Simulation summary

We ran PBEsol+SOC on Rh substituting for Si in Lu2Si2O7 (C2/m) (25% Rh) and found that its total magnetization of the cell is 0.988 μ_B, its largest on-site spin moment is 0.538 μ_B and its maximum absolute site-resolved orbital moment m_orb is 0.061 μ_B.

We ran DFT-LDA on a (0001) film of Cu3Sn (about 8 Å thick) (remark: doubtful: the k-mesh, or the interpolation on it, may be too coarse) and found that its electron work function is 4.82 eV.